DFT results

When the Co-Ni-Cu-In compound CoNi3Cu2In2 (Fmmm) is calculated with PET-OMat-S (machine-learned potential) (remark: doubtful: the cell and its end members may not have kept one structure), the E_mix (ref. Ni2CuIn and Co2CuIn, both P4/mmm) is 8.811 meV atom⁻¹.
We ran r²SCAN on the Co-Ni-Cu-In compound Co3NiCu2In2 (Fmmm) (remark: doubtful: the cell and its end members may not have kept one structure) and found that its E_mix (ref. Ni2CuIn and Co2CuIn, both P4/mmm) is 26.15 meV atom⁻¹.
We ran r2SCAN+rVV10 on the Co-Ni-Cu-In compound CoNiCuIn (Pmmm) (remark: doubtful: the cell and its end members may not have kept one structure) and found that its E_mix (ref. Ni2CuIn and Co2CuIn, both P4/mmm) is 13.84 meV atom⁻¹.